Calculated properties

MACE-MPA-0 (machine-learned potential) predicts that a neutral Cu vacancy in CuSO4 (P-42c) (24-atom cell, from the pure elements) has a formation energy of 2.31 eV.
optB88-vdW gives the (11-20) surface plane of barium iridium platinum oxide (BaIrPtO6) (P312) (10.6 Å thick film) a largest spin moment on one atom of 0.722 μB.
GGA-PBEsol predicts that the (1 1 0) surface plane of iron hafnium fluoride (Fe2HfF8) (I-42m) (3.5 Å thick film) (remark: doubtful: the cell isn't fully relaxed) has an electron affinity of 5.78 eV.
vdW-DF-C09 predicts that sodium cadmium chloride (Na2CdCl4) (Cmmm) has a volume of 24.5 Å³ per atom.